DFT results

Fe₃AlN₄ (No. 160) by DFT (PBEsol) => unit cell dimension a 3.009 angstrom, unit-cell parameter c 29.17 angstrom, mass density 5.457 g/cc, mean nearest-neighbour (NN) spacing 1.811 angstrom, shortest Al nearest-neighbour distance 1.828 angstrom, longest Al bond length in the first coordination shell 1.940 angstrom
Eu₂STe (No. 26) by DFT (PBEsol) => calculated VBM–CBM gap 0.0 eV
Pd₂Au₃In₃ (No. 189) by DFT (r2SCAN) => enthalpy of formation -0.4 eV/atom
C₁₀H₁₂N₄O₅Te (No. 1) by HSE06+D3 (remark: doubtful) => electron effective mass m* 3.15 m_e
Mg2MoO5 (Cmcm), at 15 GPa by DFT (r2SCAN) => optical transition energy (median) 5.574 eV
C8H6N2O2Te4 (P-1), at 1.5 GPa by r²SCAN+D3(BJ)+SOC => DOS within ~0.4 eV of EF 0.070 states/eV per atom
Ru₂CuAl₆ (No. 12), C2/m ordering by optB88-vdW (remark: doubtful: it includes the strain energy of another functional's geometry) => enthalpy of formation -0.3 eV/atom
Y3Rh2LiIn3 (P-62m) by PET-OMAD-S (machine-learned potential) => K0 78 GPa
Sc₃Rh₂Pt (No. 123) by MS-PBEl (remark: doubtful) => DOS within ~0.2 eV of EF 0.420 states/eV per atom
Nb3W2Mo3 (Immm), -1% biaxial strain in the (001) plane by DFT (r2SCAN) => calculated VBM–CBM gap 0.0 eV
TiRh₇ (No. 225), (110) biaxial strain, ε = -2% by WC (remark: doubtful: the k-mesh, or the interpolation on it, may be too coarse) => DOS within ~0.2 eV of EF 0.862 states/eV per atom
GaBiS₄ (No. 65) by SCAN+rVV10 => DOS within ~0.2 eV of EF 0.591 states/eV per atom